r²SCAN with HSE06 band edges predicts that a ScH2/AlGaAs2(001) stack (remark: this method failed its lab check) has an electron barrier of 0.78 eV and a hole barrier of 0.96 eV.
r²SCAN+rVV10 with HSE06 band edges predicts that Pnma PtGe(101) on R3m InGaZnO4(11-20) (remark: this method failed a lab check: a barrier's change between two metals on one substrate) has an electron barrier of 0.49 eV and a hole barrier of 2.49 eV.
r²SCAN+rVV10 with HSE06 band edges gives hexagonal La(0001) on top of cubic Si(111) (remark: this method failed a lab check: a barrier's change between two metals on one substrate) an electron barrier of 0.39 eV and a hole barrier of 0.73 eV. Measurements on La on Si find a Schottky barrier for electrons of 0.4 eV (n-type) and a Schottky barrier for holes of 0.7 eV (p-type).
r²SCAN+rVV10 with HSE06 band edges predicts that the Zn(0001)/1L MoTe2 junction (remark: this method failed a lab check: a barrier's change between two contacts, against spectra) has an electron barrier of 0.471 eV and a hole barrier of 0.905 eV.
r²SCAN with HSE06 band edges predicts that Ba on CdSe(0001) (remark: this method failed a lab check: a barrier's change between two contacts on one III–V crystal; this method failed a lab check: a barrier's change between two nitrides or other such compounds on Si or Ge) has an electron barrier of -0.44 eV and a hole barrier of 1.86 eV.
r²SCAN with HSE06 band edges predicts that a PdCu3/6H-SiC(0001) stack (remark: this method failed its lab check) has an electron barrier of 1.43 eV and a hole barrier of 1.48 eV.
r²SCAN with HSE06 band edges gives YCu2 on AlGaN2(000-1) (remark: this method failed its lab check) an electron barrier of 2.21 eV and a hole barrier of 1.98 eV.
r²SCAN with HSE06 band edges gives a V3Si/GaN(000-1) stack (remark: this method failed its lab check) an electron barrier of 0.71 eV and a hole barrier of 2.44 eV.
r²SCAN with HSE06 band edges gives a ScAs/AlGaN2(000-1) stack (remark: this method failed its lab check) an electron barrier of 1.97 eV and a hole barrier of 2.21 eV.
r²SCAN with HSE06 band edges predicts that a Be5Au/4H-SiC(000-1) stack (remark: this method failed its lab check) has an electron barrier of 1.81 eV and a hole barrier of 1.32 eV.
r²SCAN+rVV10 with HSE06 band edges gives the Ti(11-20)/1L HfSe2 junction (remark: the sheet didn't stay whole; this method failed a lab check: a barrier's change between two contacts, against spectra) an electron barrier of 0.391 eV and a hole barrier of 0.745 eV.
r²SCAN with HSE06 band edges predicts that a Ti3Pt5/O-terminated diamond(110) stack (remark: this method failed its lab check) has an electron barrier of 2.91 eV and a hole barrier of 2.39 eV.
r²SCAN with HSE06 band edges gives CoSi2 on BAs(001) (remark: this method failed a lab check: a barrier's change between two contacts on one III–V crystal; this method failed a lab check: a barrier's change between two nitrides or other such compounds on Si or Ge) an electron barrier of 1.62 eV and a hole barrier of 0.14 eV.
r²SCAN with hybrid band edges predicts that amorphous Ge0.6B0.4O1.8 on GaN (remark: a learned potential made the glass; this method failed a lab check: barrier for electrons) has an electron barrier of 1.71 eV.
r²SCAN with hybrid band edges predicts that Al0.7Ga0.3O1.5 deposited on GaN (remark: a learned potential made the glass; this method failed a lab check: barrier for electrons) has an electron barrier of 1.744 eV.
r²SCAN+rVV10 with HSE06 band edges gives fcc Au(111) on top of tetragonal Sr4As2O(001) (remark: this method failed a lab check: a barrier's change between two metals on one substrate) an electron barrier of 0.85 eV and a hole barrier of 0.90 eV.